[HISS] α-quartz SiO2 (P3221), C on Si's site next to F on O's site, net spin 1 μB at charge 0 and 0 μB at charge -1, in a metastable form at charge -1 (remark: it has rearranged away from the named sites; such values missed their lab check): full width at half maximum of the emission band at 0 K for hole capture at charge -1 = 0.84 eV
[r²SCAN] interfacial diffusion of Ti at the Rh(111)/TaN(0001) coincidence interface with Ta-terminated WC-type TaN, 16:13 supercell match, relative rotation 13.9°, with the strain (1.5% and 1.5%) applied to TaN (remark: this method missed its lab check; an idealized interface): E_m of the substitutional Ti–Rh vacancy pair along [-101] = 1.81 eV, E_m of the substitutional Ti–Rh vacancy pair along [1-21] = 1.81 eV
[r2SCAN+rVV10] Cd-doped layered hexagonal ZnO (25% of cation sites, layers held flat), pinned to the wurtzite polymorph's (0001) surface mesh, biaxial in-plane strain of +3%, cation disorder from a single Zn36Cd12O48 SQS: cell volume normalised by the number of cation sites = 23.87 Å3, c/a = 1.379, mean of the two in-plane normal stresses (positive in tension) = -7.3 GPa
[BEEF-vdW on rev-vdW-DF2 geometries] bare CoSi2(111), ending in a Si-Co-Si trilayer, ordered monolayer of the carboxylic acid C11H5F17O2 (R-COOH → RCOO* + ½ H2, R = 1H,1H,2H,2H-perfluorodecyl), coverage 2.73 molecules nm⁻², 1 per surface cell (remark: this kind of calculation missed its lab check; such changes were mostly too negative): ΔΦ = -1.23 eV
[HSE06 on r2SCAN geometries] amorphous GaZnO_x (Ga/Zn = 1/2), Zn atom (bonded to 5 O; 3.04 Å from the defect) at an O vacancy (charge +2; the missing O was bonded to 2 Ga and 1 Zn; nearest metals Zn at 2.8 Å, Ga at 2.9 Å, Ga at 3.0 Å, Zn at 3.0 Å and Ga at 3.3 Å) (remark: such values missed their lab check; a learned potential made the glass; includes a lasting rearrangement of the glass; the sign means little, as η is near 1): ⁶⁷Zn quadrupolar coupling constant C_Q = 16.3 MHz
[r2SCAN+rVV10] amorphous hydrogenated silicon with 10 at.% hydrogen content (simulated as H12Si108), reaction Si-Si + H2S → Si-SH + H-Si of one molecule with one Si-Si bond, at one 2.39 Å bond picked for a low transition state, with the attacked Si bonded to 4 Si, and the leaving Si to 4 Si at angles of 94°, 120° and 124° to the bond, in the product (remark: a learned potential made the glass): separation between the attacked Si and the departing Si = 3.19 Å, distance between the attacked Si and the S of the molecule = 2.19 Å, d(S_molecule–H_transferred) = 2.58 Å, d(Si_leaving–H_transferred) = 1.50 Å
[RPBE ΔSCF on r2SCAN+rVV10 geometries] fully NH-covered TiN(111), with NH on the N sites that continue the bulk lattice, surface N atom (bonded to 3 Ti, and to Zr of the adsorbate; level with the adsorbate-free surface's top heavy atom) beside the adsorbed product of the step N-H* + Zr(NMe2)4 → N-Zr(NMe2)3* + HNMe2, surface concentration Γ = 1.08 nm⁻² (remark: its lab check passed, but had no case like this; an idealized termination; the product may have lower forms): N 1s core-level binding energy relative to E_F (calibrated against one experimental peak) = 395.89 eV, binding energy offset of the nitrogen 1s photoemission peak from the substrate's own peak = -1.33 eV
[r2SCAN ΔSCF on r2SCAN+rVV10 geometries] non-crystalline HfO2 carrying 6.7 fluorine atoms per nm² of surface, surface Hf atom (bonded to 6 O, and to F of the adsorbate; 3.7 Å below the adsorbate-free surface's top heavy atom) beside intact adsorbed SiF4, surface concentration Γ = 0.84 nm⁻² (remark: its lab check passed, but had no case like this; one small patch, and a learned potential made the glass; the surface is metastable, as it has a lower form; its calibration, in a metal, may not carry over; a bond of the surface opens; less sure for a transition metal in a compound): Hf 4f7/2 BE (vs. E_vac of the adsorbate-free surface, one-point calibration to experiment) = 22.29 eV
[r²SCAN] zinc blende ZnS (F-43m, No. 216), H-Al pair (H_i–Al_Zn), charge 0, C3v symmetry, atom: the defect's H, with 1 Al as neighbours: largest eigenvalue of the on-site force-constant matrix (all other atoms held fixed) = 10.0 eV/Å², on-site IFC (intermediate axis, other atoms fixed) = 2.96 eV/Å², on-site IFC (softest axis, other atoms fixed) = 2.95 eV/Å², harmonic zero-point energy difference (H minus D) = 61 meV
[HSE06 on r2SCAN geometries] amorphous InGaO_x (In/Ga = 2/1), H atom (of a hydroxyl; nearest O at 0.992 and 1.80 Å; its O has In at 2.09 Å (which has 5 O), In at 2.14 Å (6 O), In at 2.55 Å (6 O)) at interstitial H (charge +1; as a hydroxyl; nearest metals In at 2.5 Å, In at 2.5 Å, In at 2.8 Å, In at 3.0 Å and In at 3.1 Å) (remark: such values missed their lab check, which had only other elements; a learned potential made the glass): C_Q (e²qQ/h) of ²H = 0.217 MHz, quadrupole asymmetry parameter η = 0.08
[r2SCAN with HSE06 band edges + a polaron self-interaction correction] rutile germanium dioxide, Er on the Ge site (remark: such peaks were too low in GaN; this method missed its lab check on levels): emission peak energy for radiative electron capture in charge state 0 = 1.87 eV
[rev-vdW-DF2] amorphous InGaZnO4 with 6.9 OH per nm², band of the Zn-O stretch of O bonded to Ga, In and Zn (mixed with the In-O stretch of O bonded to Ga, In and Zn; skeletal bend at Ga bonded to five O; one mode per cell) at the reacting site before the step O-H* + O-ZnEt* → (O)2Zn* + C2H6 (earlier: ZnEt2 binds at O-H and loses Et as C2H6), 1.2 nm² cell (remark: not checked against measurements; one small patch, and a learned potential made the glass): infrared intensity per cell for polarization perpendicular to the surface = 79 km/mol
[DD-RSH-CAM] Bi3SbTe6 (R-3m, No. 166), C on the Te site, ordered alloy, 6c site with 3 Bi nearest neighbors at an average distance of 3.07 Å (remark: a lower state may be missing; spin-orbit coupling matters here, and is left out; this method missed its lab check): (2-/-) CTL above the VBM = 0.16 eV, (2-/-) CTL below the CBM = 0.41 eV
[r2SCAN on PBEsol geometries] amorphous Ta54Ti36N10 (a-Ta54Ti36N10), from a melt-quench simulation (remark: a learned potential made the glass): N(E_F) = 0.87 states/(eV atom)
[harmonic transition-state theory on rev-vdW-DF2] elementary step CHNH* → CH* + NH* on NiAl(110) (Al/Ni termination) precovered with 5.3 Al(CH3) per nm², supercell area of 0.94 nm² (remark: this method missed its lab check on clean surfaces' barriers; an adsorbed state may be short-lived): common logarithm of the rate constant of the back reaction in s⁻¹ per site, at 300 °C and unit coverages = 1.6
[r²SCAN] amorphous In-Zn oxide (In:Zn = 1:2), O atom (bonded to 1 In and 3 Zn; 3.14 Å from the defect) at an O vacancy holding two H (charge +2; as one H on metal and a hydroxyl; the missing O was bonded to 1 In and 3 Zn; nearest metals Zn at 1.7 Å, In at 1.9 Å, Zn at 2.2 Å, Zn at 2.7 Å and In at 3.3 Å) (remark: not checked against measurements; a learned potential made the glass; without the cell's charged background, about 0.2 eV higher per unit of positive charge; with the core hole its sign may differ): O 1s binding energy shift without final-state effects, relative to the O average in the defect-free film = 0.22 eV, O 1s binding energy shift in the initial-state approximation, relative to the same atom without the defect = 0.13 eV
[LAK] V_O in a monoclinic-HfO2(010) stack between Mo(110) electrodes, in the m-HfO2 dielectric, 6.7 Å from the terminating plane of the electrode at interface 1, first shell of 4 Hf, density per area 9.4×10¹³ cm⁻² (remark: one site in one model): formal charge state of the defect at the electrode's E_F = 0.00 e, change in the electrode's Bader electron count caused by the defect = 0.01
[r2SCAN+rVV10] bilayer of GaSe-type Ga2SeTe (Se-Ga-Ga-Te from the bottom) on SnSe2 in AbC AbbA stacking, atomic planes listed from the bottom, A/B/C for anions, layers strained to share one in-plane unit cell (remark: not checked against measurements): perpendicular distance between facing atomic planes of neighbouring layers = 3.146 Å, out-of-plane potential difference (top minus bottom, in vacuum) = 416.7 mV, interlayer shear mode frequency in the rigid-layer approximation = 14.9 cm^-1, layer-breathing phonon frequency with the layers treated as rigid = 24.1 cm^-1, net electron gain of the top layer from the bottom layer = -2.21 ×10¹² cm⁻²
[HSE06-D3(BJ)//r2SCAN+rVV10] 2×1-reconstructed Ge(001), otherwise H-terminated, reaction I* + H* → HI(g) (recombinative desorption) at neighbouring atoms of two dimers in one row (Ge-I and Sn-H), 2.56 nm² supercell (remark: not checked against measurements): net reaction energy to the desorbed, separated products = 2.37 eV
[r2SCAN+rVV10] antipolar orthorhombic (Pbca) Hf0.5Zr0.5O2 with Al on 12.5% of the cation sites and W on 6.25% of the cation sites, stress-free, one quasi-random Hf13Zr13Al4W2O64 cell (remark: not checked against measurements): energy relative to the polar orthorhombic Pca2_1 phase = 27.3 meV per formula unit
[harmonic transition-state theory on RPBE//rev-vdW-DF2] dissociation of adsorbed CH3OH into adsorbed CH2OH and H on Cl-precovered Mo(110) (5.3 Cl atoms per nm²), supercell area of 1.12 nm² (remark: the barrier may be too high, as the path starts above the reactants' lowest state; any barrier to entering the layer is left out): log10 of the reactive uptake coefficient at 300 °C, excluding site blocking by the layer = -13.6
[LAK on r2SCAN geometries] In-Ga-Zn oxide (amorphous, 5:1:6 metal atomic ratio), O atom (bonded to 2 In and 1 Zn; 3.04 Å from the defect) at interstitial H (charge -1; as H on metal; nearest metals In at 1.8 Å, Ga at 2.2 Å, Zn at 2.6 Å, Zn at 2.7 Å and Ga at 2.9 Å) (remark: such values missed their lab check; a learned potential made the glass; usually not the lowest form at this charge; the sign means little, as η is near 1): ¹⁷O quadrupolar coupling constant C_Q = 3.50 MHz
[r²SCAN] polar orthorhombic HfO2 (space group Pca2_1) with 3.12% of the cations replaced by Ca and 6.25% by Ta, σ = 0, single SQS configuration, Hf29Ta2CaO64 (remark: not checked against measurements): Hill-averaged bulk modulus = 215 GPa, shear modulus (Voigt–Reuss–Hill average) = 115 GPa
[r2SCAN+rVV10] near-interface Ge dangling bond backed by three O, GeO2 on Ge(001), 3.7 Å into the amorphous GeO2 from interface 2, total charge 0, reaction: Ge• + H2O → Ge-OH + H (remark: one path at one site in one model; the released atom ends up bonded, not free; not checked against measurements): energy at the top of the minimum-energy path relative to the unreacted neutral dangling bond and isolated H2O = 1.07 eV, final-state energy, E_FS, with the bare neutral dangling bond and H2O in the gas phase as the energy zero = -0.48 eV